Calculated properties

Within r2SCAN, the (311) face of C (Fd-3m, #227) (18.2 Å slab, cut between atomic planes 0.80 Å apart, reconstructed in a cell of 4.36 × 5.03 Å at 107°, for the C atom 0.22 Å below the outermost atom) is found to have a net Bader charge, the lower of its 2 different values of -0.12 e, a net Bader charge, the higher of its 2 different values of -0.11 e, a d_min(C-C), lower of 2 distinct values of 1.363 Å and a nearest-neighbour C-C distance, larger of 2 distinct values of 1.366 Å. Within r2SCAN, the (310) face of Si (Fd-3m, #227) (18.1 Å slab, with a stepped cut in a cell of 10.18 × 10.18 Å at 115°, on one of the slab's two faces, for the Si atom 0.55 Å below the outermost atom) is found to have a q_Bader of -0.24 e and a nearest-neighbour Si-Si distance of 2.26 Å.